Calculated properties

LAK on r²SCAN geometries run on Si-doped MgZnO2 (Pmc2₁), 6.25% Si_Zn, 1.3×10²¹ cm⁻³, ordered alloy, neutral dopants in a periodic supercell, undoped r2SCAN lattice parameters, without SOC (remark: not checked against measurements) finished: VBM shift upon doping, with host-core alignment = -0.021 eV, valence-band-edge spectral weight after doping = 84 %, proportion of the VBM wavefunction residing on Si = 0.0 %, CBM shift upon doping, with host-core alignment = -0.128 eV, unfolded weight at the conduction band edge Ec = 98 %, atom-projected weight of Si at the conduction band edge EC = 1.3 %
HSE06 on r²SCAN geometries run on F-43m SiGe containing 3.7×10²⁰ cm⁻³ of S_Si defects (1.56% of Si sites), long-range-ordered alloy, periodic impurities in the neutral charge state, lattice vectors from r2SCAN before doping, defect point group -43m, SOC off (remark: not checked against measurements; another form is close in energy, and other methods may prefer it; its carriers are neither clearly free nor bound) finished: VBM shift upon doping, with host-core alignment = -0.046 eV, valence-band-edge spectral weight after doping = 97 %, proportion of the VBM wavefunction residing on S = 0.7 %
DFT (r2SCAN) run on Zn2SnO4 (P4122) with Ce on 3.12% of the Zn sites (7.7×10²⁰ cm⁻³), periodic array of neutral dopants, site beside 4 O, at the undoped r2SCAN lattice, no spin-orbit coupling (remark: not checked against measurements; the relaxation didn't fully converge) finished: VBM shift upon doping, with host-core alignment = -0.036 eV, valence-band-edge spectral weight after doping = 97 %, proportion of the VBM wavefunction residing on Ce = 0.1 %, VBM spin splitting (minority − majority) = 0.000 eV, CBM shift upon doping, with host-core alignment = 0.036 eV, unfolded weight at the conduction band edge Ec = 95 %
TASK on r²SCAN geometries run on Mo-doped rutile GeO2 (P42/mnm) with 6.25% of the Ge sites substituted (2.2×10²¹ cm⁻³), neutral dopants in a periodic supercell, undoped r2SCAN lattice parameters, without SOC (remark: not checked against measurements) finished: VBM shift upon doping, with host-core alignment = -0.039 eV, valence-band-edge spectral weight after doping = 99 %, proportion of the VBM wavefunction residing on Mo = 0.2 %, VBM spin splitting (minority − majority) = 0.005 eV, CBM shift upon doping, with host-core alignment = 0.270 eV, unfolded weight at the conduction band edge Ec = 90 %
TASK on r²SCAN geometries run on F-43m SiGe containing 3.7×10²⁰ cm⁻³ of Be_Ge defects (1.56% of Ge sites), ordered alloy, neutral dopants in a periodic supercell, undoped r2SCAN lattice parameters, without SOC (remark: not checked against measurements) finished: VBM shift upon doping, with host-core alignment = 0.126 eV, valence-band-edge spectral weight after doping = 93 %, proportion of the VBM wavefunction residing on Be = 2.4 %, CBM shift upon doping, with host-core alignment = 0.046 eV, unfolded weight at the conduction band edge Ec = 99 %, atom-projected weight of Be at the conduction band edge EC = 0.1 %
HSE06 on r²SCAN geometries run on InGaZnO4 (space group R3m) doped with 1.4×10²¹ cm⁻³ Pb on 11.1% of the Ga sites, periodically doped crystal, Ga and Zn segregated by layer, neutral dopants, cell held at the pristine r2SCAN size and shape, no spin-orbit interaction (remark: not checked against measurements) finished: VBM shift upon doping, with host-core alignment = 0.017 eV, valence-band-edge spectral weight after doping = 95 %, proportion of the VBM wavefunction residing on Pb = 0.1 %, VBM spin splitting (minority − majority) = 0.018 eV
DFT (r2SCAN) run on rutile GeO2 (P42/mnm) with Nb at 2.08% of the Ge positions and a dopant density of 7.5 × 10²⁰ /cm³, neutral dopants in a periodic supercell, undoped r2SCAN lattice parameters, without SOC (remark: not checked against measurements) finished: VBM shift upon doping, with host-core alignment = -0.011 eV, valence-band-edge spectral weight after doping = 99 %, proportion of the VBM wavefunction residing on Nb = 0.0 %, VBM spin splitting (minority − majority) = -0.001 eV, CBM shift upon doping, with host-core alignment = 0.104 eV, unfolded weight at the conduction band edge Ec = 95 %
HSE06 on r²SCAN geometries run on Zn2SnO4 (P4122):Ce_Zn 6.25%, 1.5×10²¹ cm⁻³, periodically repeated neutral dopants, site with 4 O neighbors and point symmetry 2, r2SCAN lattice constants of the pristine host, no SOC (remark: not checked against measurements) finished: VBM shift upon doping, with host-core alignment = -0.078 eV, valence-band-edge spectral weight after doping = 94 %, proportion of the VBM wavefunction residing on Ce = 0.3 %, CBM shift upon doping, with host-core alignment = -0.075 eV, unfolded weight at the conduction band edge Ec = 92 %, atom-projected weight of Ce at the conduction band edge EC = 0.9 %
DFT (r2SCAN) run on α-Ga2O3 (R-3c) doped with H on 4.17% of the O sites (2.6×10²¹ cm⁻³), neutral dopants in a periodic supercell, undoped r2SCAN lattice parameters, without SOC (remark: not checked against measurements; its carriers are neither clearly free nor bound) finished: VBM shift upon doping, with host-core alignment = -0.077 eV, valence-band-edge spectral weight after doping = 86 %, proportion of the VBM wavefunction residing on H = 0.3 %, CBM shift upon doping, with host-core alignment = 0.324 eV, unfolded weight at the conduction band edge Ec = 89 %, atom-projected weight of H at the conduction band edge EC = 2.8 %
LAK on r²SCAN+rVV10 geometries run on hexagonal WS2 (2H, P63/mmc) with 6.25% Cl occupancy of the S site (2.3×10²¹ Cl atoms/cm³), bulk vdW solid, neutral dopant array, undoped-host lattice parameters from r2SCAN+rVV10, site point group 3m, SOC off (remark: not checked against measurements; another form is close in energy, and other methods may prefer it; its carriers are neither clearly free nor bound) finished: VBM shift upon doping, with host-core alignment = -0.078 eV, valence-band-edge spectral weight after doping = 97 %, proportion of the VBM wavefunction residing on Cl = 0.5 %, VBM spin splitting (minority − majority) = 0.049 eV, CBM shift upon doping, with host-core alignment = -0.224 eV, unfolded weight at the conduction band edge Ec = 76 %
LAK on r²SCAN geometries run on F-43m ZnSe containing 6.9×10²⁰ cm⁻³ of Ga_Zn defects (3.12% of Zn sites), neutral dopants in a periodic supercell, undoped r2SCAN lattice parameters, without SOC (remark: not checked against measurements; its carriers are neither clearly free nor bound) finished: VBM shift upon doping, with host-core alignment = -0.017 eV, valence-band-edge spectral weight after doping = 99 %, proportion of the VBM wavefunction residing on Ga = 0.3 %, VBM spin splitting (minority − majority) = 0.012 eV
HSE06 on r²SCAN geometries run on AlSb (F-43m) with Ge on 3.12% of the Al sites (5.4×10²⁰ cm⁻³), periodic array of neutral dopants, at the undoped r2SCAN+rVV10 lattice, no spin-orbit coupling (remark: not checked against measurements) finished: VBM shift upon doping, with host-core alignment = -0.016 eV, valence-band-edge spectral weight after doping = 100 %, proportion of the VBM wavefunction residing on Ge = 0.6 %, VBM spin splitting (minority − majority) = 0.012 eV, CBM shift upon doping, with host-core alignment = 0.010 eV, unfolded weight at the conduction band edge Ec = 85 %
TASK on r²SCAN geometries run on Zn2SnO4 (P4122):Si_Sn 12.5%, 1.5×10²¹ cm⁻³, neutral dopants in a periodic supercell, undoped r2SCAN lattice parameters, without SOC (remark: not checked against measurements) finished: VBM shift upon doping, with host-core alignment = 0.027 eV, valence-band-edge spectral weight after doping = 95 %, proportion of the VBM wavefunction residing on Si = 0.0 %, CBM shift upon doping, with host-core alignment = 0.045 eV, unfolded weight at the conduction band edge Ec = 99 %, atom-projected weight of Si at the conduction band edge EC = 1.1 %
r²SCAN on r²SCAN+rVV10 geometries run on 2H-WS2 (P63/mmc) with Cl on 2.08% of the S sites (7.7×10²⁰ cm⁻³), bulk layered crystal, periodic array of neutral dopants, at the undoped r2SCAN+rVV10 lattice, site symmetry 3m, no spin-orbit coupling (remark: not checked against measurements; another form is close in energy, and other methods may prefer it) finished: VBM shift upon doping, with host-core alignment = -0.030 eV, valence-band-edge spectral weight after doping = 99 %, proportion of the VBM wavefunction residing on Cl = 0.2 %, CBM shift upon doping, with host-core alignment = -0.082 eV, unfolded weight at the conduction band edge Ec = 91 %, atom-projected weight of Cl at the conduction band edge EC = 1.8 %
LAK on r²SCAN geometries run on ZnO in the P63mc structure containing 5.9×10²⁰ lanthanum impurities per cubic centimeter on 1.39% of the zinc lattice positions, neutral dopants in a periodic supercell, undoped r2SCAN lattice parameters, without SOC (remark: not checked against measurements) finished: VBM shift upon doping, with host-core alignment = -0.007 eV, valence-band-edge spectral weight after doping = 95 %, proportion of the VBM wavefunction residing on La = 0.0 %, CBM shift upon doping, with host-core alignment = 0.033 eV, unfolded weight at the conduction band edge Ec = 97 %, atom-projected weight of La at the conduction band edge EC = 0.5 %
HSE06 on r²SCAN geometries run on InP (F-43m) with Sb on 3.12% of the P sites (6.1×10²⁰ cm⁻³), periodic array of neutral dopants, at the undoped r2SCAN+rVV10 lattice, no spin-orbit coupling (remark: not checked against measurements) finished: VBM shift upon doping, with host-core alignment = 0.071 eV, valence-band-edge spectral weight after doping = 95 %, proportion of the VBM wavefunction residing on Sb = 8.4 %, CBM shift upon doping, with host-core alignment = 0.032 eV, unfolded weight at the conduction band edge Ec = 97 %, atom-projected weight of Sb at the conduction band edge EC = 0.9 %
LAK on r²SCAN geometries run on ZnTe (F-43m) with Br on 6.25% of the Te sites (1.1×10²¹ cm⁻³), periodic array of neutral dopants, at the undoped r2SCAN+rVV10 lattice, no spin-orbit coupling (remark: not checked against measurements) finished: VBM shift upon doping, with host-core alignment = -0.129 eV, valence-band-edge spectral weight after doping = 93 %, proportion of the VBM wavefunction residing on Br = 1.2 %, CBM shift upon doping, with host-core alignment = -0.315 eV, unfolded weight at the conduction band edge Ec = 86 %, atom-projected weight of Br at the conduction band edge EC = 3.8 %
DFT (r2SCAN) run on boron-doped diamond (Fd-3m, 3.12% of C sites substituted, 5.5×10²¹ cm⁻³), neutral dopants in a periodic supercell, undoped r2SCAN lattice parameters, without SOC (remark: not checked against measurements) finished: VBM shift upon doping, with host-core alignment = 0.397 eV, valence-band-edge spectral weight after doping = 94 %, proportion of the VBM wavefunction residing on B = 6.1 %, CBM shift upon doping, with host-core alignment = 0.261 eV, unfolded weight at the conduction band edge Ec = 98 %, atom-projected weight of B at the conduction band edge EC = 2.2 %
HSE06 on r²SCAN geometries run on GaAs (F-43m) with Sc on 3.12% of the Ga sites (6.9×10²⁰ cm⁻³), periodic array of neutral dopants, at the undoped r2SCAN lattice, no spin-orbit coupling (remark: not checked against measurements) finished: VBM shift upon doping, with host-core alignment = -0.073 eV, valence-band-edge spectral weight after doping = 97 %, proportion of the VBM wavefunction residing on Sc = 3.3 %, CBM shift upon doping, with host-core alignment = 0.044 eV, unfolded weight at the conduction band edge Ec = 91 %, atom-projected weight of Sc at the conduction band edge EC = 0.1 %
HSE06 on r²SCAN geometries run on Zr-doped rutile GeO2 (P42/mnm) with 4.17% of the Ge sites substituted (1.5×10²¹ cm⁻³), neutral dopants in a periodic supercell, undoped r2SCAN lattice parameters, without SOC (remark: not checked against measurements) finished: VBM shift upon doping, with host-core alignment = -0.005 eV, valence-band-edge spectral weight after doping = 99 %, proportion of the VBM wavefunction residing on Zr = 0.1 %, CBM shift upon doping, with host-core alignment = 0.230 eV, unfolded weight at the conduction band edge Ec = 92 %, atom-projected weight of Zr at the conduction band edge EC = 0.4 %
LAK on r²SCAN geometries run on Tl-substituted Si3Ge (P-4m2, 4.17% of the Si sublattice, dopant concentration 1.5×10²¹ cm⁻³), ordered (non-random) alloy, ordered array of neutral dopants, site adjacent to 2 Si and 2 Ge atoms, undoped-host r2SCAN cell, site point group C2v, SOC off (remark: not checked against measurements; another form is close in energy, and other methods may prefer it) finished: VBM shift upon doping, with host-core alignment = 0.386 eV, valence-band-edge spectral weight after doping = 77 %, proportion of the VBM wavefunction residing on Tl = 11 %, CBM shift upon doping, with host-core alignment = 0.095 eV, unfolded weight at the conduction band edge Ec = 95 %, atom-projected weight of Tl at the conduction band edge EC = 1.8 %
LAK on r²SCAN geometries run on Ge:Zn (Fd-3m, 3.12 at.% substitutional, N_Zn = 1.4×10²¹ cm⁻³), periodically doped with neutral impurities, r2SCAN cell parameters from before doping, excluding SOC, CB edge read at the L point (remark: not checked against measurements) finished: VBM shift upon doping, with host-core alignment = 0.353 eV, valence-band-edge spectral weight after doping = 88 %, proportion of the VBM wavefunction residing on Zn = 6.1 %, CBM shift upon doping, with host-core alignment = 0.170 eV, unfolded weight at the conduction band edge Ec = 92 %, atom-projected weight of Zn at the conduction band edge EC = 1.2 %
TASK on r²SCAN geometries run on β-phase Ga2O3 (C2/m) at a doping level of 3.2×10²¹ cm⁻³ (Y substituting for 8.33% of the Ga atoms), periodic supercell, dopant charge state q = 0, site next to 6 O, undoped r2SCAN cell parameters, SOC not included (remark: not checked against measurements) finished: VBM shift upon doping, with host-core alignment = -0.056 eV, valence-band-edge spectral weight after doping = 87 %, proportion of the VBM wavefunction residing on Y = 0.7 %, CBM shift upon doping, with host-core alignment = 0.264 eV, unfolded weight at the conduction band edge Ec = 87 %, atom-projected weight of Y at the conduction band edge EC = 1.7 %
DFT (r2SCAN) run on cubic SrTiO3 (Pm-3m) with Nb on 3.7% of the Ti sites (6.2×10²⁰ cm⁻³), periodic array of neutral dopants, at the undoped r2SCAN lattice, no spin-orbit coupling (remark: not checked against measurements; forms that distort the whole host were lower) finished: VBM shift upon doping, with host-core alignment = -0.043 eV, valence-band-edge spectral weight after doping = 100 %, proportion of the VBM wavefunction residing on Nb = 0.0 %, CBM shift upon doping, with host-core alignment = 0.009 eV, unfolded weight at the conduction band edge Ec = 96 %, atom-projected weight of Nb at the conduction band edge EC = 4.6 %